compound; symmetry; system; functional; remark; result
TiCoGe; P31m, No. 157; molybdenum replacing germanium (MoGe) (next to 3 Co and 6 Ti), 1 out of 9; HSE; -; "density of states within about 0.4 eV of the Fermi level 0.383 states/eV per atom; spin polarisation near the Fermi level 7.18 %; net spin moment of the cell 11.5 μB; largest spin moment on one atom 1.701 μB"
SrPd3CuB; P6/mmm, No. 191; silver replacing palladium (AgPd), 1 out of 18; r²SCAN; -; "lattice constant a 5.570 Å; lattice constant c 7.216 Å; mean distance from the doped site to its 2 nearest neighbours 2.373 Å; change in volume per atom 0.651 %"
RuFe2Al3 (110); P4/mmm, No. 123; 8.2 Å thin film; HISS; doubtful: it includes the strain energy of another functional's geometry; surface energy 1.65 J/m2
Sr2LaInTe4; P2/m, No. 10; neutral indium vacancy (VIn), 32-atom cell, chemical potentials of the pure elements; HSE; doubtful: it includes the strain energy of another functional's geometry; formation energy 0.70 eV
CaMn2I6; P-31m, No. 162; -; r²SCAN+rVV10; -; largest spin moment on one atom 4.647 μB
Sr3SbBr3; Pm-3m, No. 221; neutral antimony antisite on the bromine site (SbBr), 28-atom cell, chemical potentials of the pure elements; r²SCAN; -; formation energy 4.43 eV
TmVO4; I41/amd; (100) surface, 7.1 Å film; GGA-PBEsol; -; largest spin moment on one atom 1.831 μB
Ir3Ni5; Cmmm; -; HSE; -; density of states within about 0.4 eV of the Fermi level 0.820 states/eV per atom
MnRh2In; Fm-3m, No. 225; lead replacing indium (PbIn), 1 out of 8; r²SCAN+rVV10; "not the ground state; doubtful"; net spin moment of the cell 37.06 μB
RbGdO2; R-3m, No. 166; -; r²SCAN; -; largest spin moment on one atom 6.927 μB
La4GaSb; C2/c; (100) surface, 8.2 Å film; HISS; -; theoretical band gap 0.00 eV
ZnBr2 (zinc bromide); -; neutral zinc antisite on the bromine site (ZnBr) in a sheet, cell size N_atoms = 36; r²SCAN+D3(BJ)-ATM; doubtful; ionization potential 5.30 eV